triclinic AgBr$_{6}$Na$_{2}$Pd (space group P1) was studied in r2SCAN meta-GGA, where its average spin moment per Pd atom including induced moments equals 0.99 μ_B. tetragonal CCuMnY$_{2}$ (space group P4/mmm) was studied in r2SCAN meta-GGA, where its average spin moment per Mn atom including induced moments equals 2.34 μ_B. trigonal CsI$_{6}$SbV (space group P312) was studied in r²SCAN+U+rVV10, where its average spin moment per V atom including induced moments equals 3 μ_B. tetragonal Al$_{3}$Ni$_{4}$V (space group P4/mmm) was studied in r2SCAN meta-GGA (remark: With all its spins parallel, the crystal lies 3.5 meV per spin above this order in r2SCAN, which is far less than in the model. So its spins don't follow the model, and none of these values can be relied on), where its average spin moment per V atom including induced moments equals 0.71 μ_B.